Formula & Symmetry & Case & Method & Cubic forces at classical thermal displacements percent of harmonic & Four phonon percent of heat carrying phonons scattering & Tunnelling percent of conductivity \\
\hline
TaOBr3 & C2/m & at 300 K & r2SCAN+rVV10 & 17 & 13 & 3 \\
Ba3Fe2O6 & I4/mmm & at 600 K & r2SCAN+U & 24 & 9 & 19 \\
Bi3Se4Br & C2/m & at 300 K & r2SCAN+rVV10 & 18 & 12 & 15 \\
rhombohedral NaLa6OsI12 & R-3 & at 300 K & r2SCAN+rVV10 & 22 & 15 & 16 \\
SrLu$_2$O$_4$ & Cmcm & at 300 K & r2SCAN & 15 & 8 & 4 \\
Er(SeO3)F & P21/c & at 600 K & r2SCAN & 21 & 12 & 26 \\
BiNi$_2$BP$_2$O$_{10}$ & P2$_1$/m & at 600 K & r2SCAN+U & 18 & 13 & 32 \\
YbAl$_3$(BO$_3$)$_4$ & R32 & at 300 K & r2SCAN & 12 & 9 & 12 \\
NaTlO2 & R-3m & at 300 K & r2SCAN & 23 & 10 & 4 \\
Ge(SeO3)2 & P21/c & at 300 K & r2SCAN & 14 & 6 & 2 \\
8H hexagonal BaMnO$_3$ & - & at 300 K & r2SCAN+U & 14 & 10 & 12 \\
ScGeTaO6 & P42nm & at 600 K & r2SCAN & 19 & 8 & 17 \\
Sn$_5$O$_2$(PO$_4$)$_2$ & P$\bar{1}$ & at 300 K & r2SCAN & 14 & 26 & 36 \\
spinel ZnCr$_2$S$_4$ & - & at 300 K & r2SCAN & 16 & 5 & 1 \\
CrGeTe3 & R-3 & at 300 K & r2SCAN+rVV10 & 17 & 6 & 1 \\
In$_3$O$_2$F$_5$ & Pnma & at 600 K & r2SCAN & 22 & 13 & 45 \\